Task: estimate the r²SCAN+rVV10 result for the Cu(Fe) defect in tetragonal CaIrFeGe2 in I-4m2 (1 in 5).
Answer: DOS within ~0.4 eV of EF 0.506 states/eV per atom, spin polarization near EF -6.78 %, net spin magnetic moment per cell 10.92 μ_B and largest local spin magnetic moment μ_spin 2.779 μ_B

Task: estimate the r²SCAN+SOC result for the neutral C(i) defect in cubic Mg2YAg in F-43m (32-atom cell, from the pure elements) (remark: doubtful: it includes the strain energy of another functional's geometry).
Answer: defect formation energy 1.06 eV

Q: What does GGA-PBEsol give for the Zn(Ag) defect (next to 5 Ag and 7 Au) in monoclinic Au7Ag5 in C2/m (1 in 15) (remark: doubtful)?
A: The DOS within ~0.4 eV of EF is 0.246 states/eV per atom.

Q: What does r²SCAN give for the neutral Ga(i) defect in orthorhombic Sc7Ga3N2 in Cmmm (24-atom cell)?
A: The DOS within ~0.4 eV of EF is 0.444 states/eV per atom.

Task: estimate the r²SCAN result for the (10-10) hexagonal PdPtGe surface in P63mc (10.6 Å film).
Answer: surface formation energy 1.73 J m⁻²

Q: What does WC give for the (100) orthorhombic GaAlAsSb surface in Pmm2 (14.6 Å film)?
A: The ionisation energy is 4.57 eV.

Q: What does HSE give for a neutral Sc vacancy in ScRuGa5 in P4/mmm (28-atom cell, from the pure elements) (remark: doubtful: it includes the strain energy of another functional's geometry)?
A: The defect formation energy is 2.88 eV.

Q: What does r²SCAN give for the neutral Zr(Pd) defect in tetragonal Zr2PdS4 in I41/amd (28-atom cell) (remark: doubtful)?
A: The net spin magnetic moment per cell is 0.444 μ_B and the largest local spin magnetic moment μ_spin is 0.051 μ_B.

Task: estimate the r²SCAN+rVV10 result for the Hf(Nb) defect in tetragonal NbMo4 in I4/m (1 in 5).
Answer: DOS within ~0.4 eV of EF 0.511 states/eV per atom

Task: estimate the GGA-PBEsol result for the (10-10) surface of Ca3CuIn3Si2 in P-62m (18.7 Å film).
Answer: work function φ 3.15 eV

Q: What does r²SCAN+D3(BJ) give for the (110) cubic WSTe surface in F-43m (9.0 Å film)?
A: The DOS within ~0.2 eV of EF is 0.381 states/eV per atom.

Q: What does BEEF-vdW give for monoclinic Rh2In5 in C2/m (remark: doubtful: it includes the strain energy of another functional's geometry)?
A: The E_form is -0.22 eV/atom.

Task: estimate the MACE-MPA-0 (machine-learned potential) result for Yb6O6SeS2 in P-31m (remark: doubtful: it relaxed to a cell whose proportions differ from the given one's by over 8%).
Answer: highest Γ-point phonon frequency of the simulation cell 426.5 cm-1 and E_mix (ref. Yb2O2Se and Yb2O2S, both P-3m1) 0.819 meV atom⁻¹

Q: What does r²SCAN+SOC give for the Sc(Ti) defect in trigonal TiNi2Si6 in P-3m1 (1 in 4)?
A: The substitution energy is -0.29 eV.

Task: estimate the r²SCAN+rVV10 result for the neutral P(i) defect in rhombohedral In8PAs3Sb4 in R3m (48-atom cell, from the pure elements) (remark: doubtful: it includes the strain energy of another functional's geometry).
Answer: defect formation energy 1.77 eV

Q: What does HSE give for the Ga(Zr) defect in rhombohedral Zr3O in R-3c (1 in 24)?
A: The DOS within ~0.4 eV of EF is 0.368 states/eV per atom.

Q: What does GGA-PBEsol give for the (100) monoclinic NbMoGe4 surface in C2/m (12.5 Å film)?
A: The DOS within ~0.2 eV of EF is 0.604 states/eV per atom.

Q: What does HSE give for the (11-20) surface of GdPtP in P-6m2 (10.3 Å film)?
A: The work function φ is 4.01 eV.

Task: estimate the SevenNet-l3i5 (machine-learned potential) result for an ultrathin sheet of rhombohedral Ni2TeSe3 in R-3m (1 layer) (remark: doubtful: it includes the strain energy of another functional's geometry).
Answer: E_form -0.23 eV/atom

Q: What does HSE give for the neutral v(Sb) defect (site 2 of 3) in monoclinic GaAl5As3Sb3 in Pm (24-atom cell)?
A: The theoretical largest energy gap near the Fermi level is 0.202 eV and the theoretical occupied-unoccupied gap is 0.000 eV.

Q: What does rMS-RPBEl give for the (001) tetragonal NbPt8 surface in I4/mmm (3.9 Å film)?
A: The DOS within ~0.2 eV of EF is 1.044 states/eV per atom.

Task: estimate the r²SCAN result for cubic GeC2N4 in Pn-3m (remark: doubtful: two programs disagree under PBEsol).
Answer: E_form 0.20 eV/atom

Task: estimate the r²SCAN result for the (110) tetragonal Hf2RuRh surface in P4/mmm (9.1 Å film).
Answer: DOS within ~0.2 eV of EF 0.426 states/eV per atom

Q: What does GGA-PBEsol give for Ba3SiO5 in P-43m?
A: The theoretical largest energy gap near the Fermi level is 2.923 eV and the theoretical occupied-unoccupied gap is 2.923 eV.

Q: What does rVV10 give for WMoTe4 in Cmm2?
A: The lowest zone-centre optic mode frequency (negative when imaginary) is 68.82 cm-1.

Q: What does GGA-PBEsol give for the Si(Al) defect in rhombohedral Ti2AgAl3 in R-3m (1 in 12)?
A: The substitution energy is -0.23 eV.

Q: What does LDA give for the (0001) rhombohedral Sr2Ca2Zn3 surface in R-3m (8.8 Å film)?
A: The work function φ is 2.56 eV.

Q: What does HSE give for the (11-20) trigonal K6O2Se surface in P-31m (13.8 Å film)?
A: The ⟨dNN⟩ is 2.610 Å, the vertical distance between the film's topmost and bottommost nuclei is 12.59 Å and the shortest nearest-neighbor distance is 2.405 Å.

Q: What does r²SCAN give for zinc metagermanate ilmenite?
A: The V/N is 9.9 Å3/atom.

Task: estimate the r²SCAN result for the (010) monoclinic La2PtSn2 surface in C2/m (7.0 Å film).
Answer: DOS within ~0.2 eV of EF 0.708 states/eV per atom

Task: estimate the r²SCAN result for the (110) orthorhombic IrGe surface in Pnma (6.0 Å film).
Answer: DOS within ~0.2 eV of EF 0.474 states/eV per atom

Task: estimate the r²SCAN result for orthorhombic Ta5Nb3Ru in Imm2.
Answer: V/N 17.5 Å3/atom